First-principles data

compound	symmetry	system	functional	remark	formation enthalpy [eV]
AlGaO6Sc2	R3	neutral native Al interstitial, 40-atom cell, from the pure elements	DFT-r2SCAN	doubtful: it includes the strain energy of another functional's geometry	4.53
Mo3S4Se2	-	neutral S antisite on the Se site in a sheet, 36-atom cell, from the pure elements	DFT-PBE	-	-0.30
GaLiTe2	R3m	neutral missing Te atom (next to 1 Ga and 3 Li), 28-atom cell, from the pure elements	AM05	doubtful: it includes the strain energy of another functional's geometry	0.58
B12LaPb	P4/mmm	neutral missing B atom (site 2 of 3), 28-atom cell, from the pure elements	DFT (LDA)	doubtful: it includes the strain energy of another functional's geometry	3.37
NbWTe4	P-6m2	neutral Nb vacancy, 24-atom cell, from the pure elements	DFT (LDA)	doubtful: it includes the strain energy of another functional's geometry	2.58
Br2Ge3I4	P-3m1	neutral missing Ge atom (next to 6 Br), 36-atom cell, from the pure elements	rev-vdW-DF2	-	2.29
GeO8Zr3	I-42m	neutral missing O atom (4-fold site), 24-atom cell, from the pure elements	revPBE	-	3.35
Ba3Sr	P6_3/mmc	neutral N interstitial, 24-atom cell, Sr-rich	DFT-PBEsol	-	-1.16
BGaSb2	P-4m2	neutral native Sb interstitial, 32-atom cell, from the pure elements	DFT-PBEsol	-	2.59
NbO8TaY2	C2	neutral missing O atom (site 3 of 4), 24-atom cell, from the pure elements	DFT-PBEsol	-	6.44
NbS7SeTa3	P3m1	neutral missing S atom (site 7 of 7), 36-atom cell, from the pure elements	r2SCAN+D3(BJ)	-	2.52
monoclinic O2Zr	P2_1/c	neutral missing Zr atom, 24-atom cell, Zr-rich	PET-OMat-S (machine-learned potential)	-	15.99
BaGeO6SrZr	F-43m	neutral Sr antisite on the Ba site, 40-atom cell, from the pure elements	TPSS	doubtful: it includes the strain energy of another functional's geometry	-0.17
BaTe6Zr	Amm2	neutral native Te interstitial, 32-atom cell, from the pure elements	DFT (LDA)	doubtful: it includes the strain energy of another functional's geometry	1.11
HfO4Zr	P-4m2	neutral missing Zr atom, under +2.4% of biaxial strain in the (001) plane, 24-atom cell, from the pure elements	MACE-MPA-0 (machine-learned potential)	-	15.27
CSZr2 MAX phase	-	neutral missing C atom, 32-atom cell, from the pure elements	DFT-PBE	-	3.06